Simulation summary

r2SCAN meta-GGA gives PtN2 [Pa-3] (-0.5% biaxial strain in the (111) plane) a directional harmonic mean hole mass ⟨1/m$_{h}$*⟩⁻¹ of 0.270 mₑ, a strain energy E$_{s}$ of 0.803 meV atom⁻¹ and an average in-plane normal stress (+ tensile, − compressive) of -2.772 GPa. HSE06 hybrid DFT predicts that TiRhAgAl [I-4m2] has a lowest optical-branch frequency at the BZ center (negative for an imaginary mode) of 104.0 cm-1. r2SCAN meta-GGA predicts that TaCu5 [P-62m] has an electronic density of states near the Fermi level (within about 0.2 eV) of 0.408 states/eV per atom. DD-RSH-CAM predicts that C$_{4}$H$_{8}$I$_{4}$Sn [P-42$_{1}$c] (at 1.5 GPa) has a computed E$_{gap}$ of 5.30 eV. HSE06 hybrid DFT gives LiAlS$_{2}$ [I-42d] a compression modulus of 49 GPa. DFT (PBEsol) predicts that NbZnGa [P6$_{3}$/mmc] has a compression modulus of 152 GPa. SevenNet-0 (machine-learned potential) predicts that CePt$_{2}$Al$_{2}$ [P4/nmm] has a shear modulus (VRH average) of 14.79 GPa, an aggregate Young's modulus Y (VRH) of 42.55 GPa, an elastic stiffness constant C$_{11}$ of 137.2 GPa, an elastic stiffness constant C$_{12}$ of 102.3 GPa, an elastic stiffness constant C$_{13}$ of 110.6 GPa and an elastic stiffness constant C$_{33}$ of 125.2 GPa. HSE06 hybrid DFT predicts that post-aragonite SrCO$_{3}$ has a formation energy per atom of -2.28 eV per atom. As measured, SrCO3 (Pnma) has a formation enthalpy of -1218.4 kJ/mol, or -2.5255 eV/atom (298 K). DFT (PBEsol) predicts that Sn$_{5}$S$_{3}$Te$_{2}$ [Immm] has a formation energy per atom of -0.36 eV per atom. HSE06 hybrid DFT gives Nb$_{4}$Mo$_{2}$Si$_{3}$Ge [Cm] (remark: doubtful: it includes the strain energy of another functional's geometry) a formation energy per atom of -0.58 eV per atom. DFT (PBEsol) gives Fe$_{9}$CoPt$_{2}$ [C2/m] (under biaxial strain of +3% in the (001) plane) a longest center-to-vertex distance in the Fe coordination polyhedron of 3.078 angstrom and a perpendicular strain ε$_{⊥}$ along the (001) normal of -2.338 %. MACE-MPA-0 (machine-learned potential) gives Zr$_{2}$HfPdSi$_{4}$ [Pm] (+3.6% uniaxial deformation along [100]) a strain energy E$_{s}$ of 7.998 meV atom⁻¹ and a uniaxial tensile stress (negative in compression) of 3.777 GPa.